DFT results

Formula, Symmetry, Case, Theory, Remark, Work function [eV]
Co4Ni5, I4/mmm, "(100) surface, 3.7 Å film", r²SCAN+rVV10, -, 4.33
Ta2Mo3S10, -, "neutral Mo-on-Ta antisite (site 2 of 2) in a sheet, 30-atom cell", DFT (PBEsol), doubtful: it relaxed to a cell whose proportions differ from the given one's by over 8%, 5.90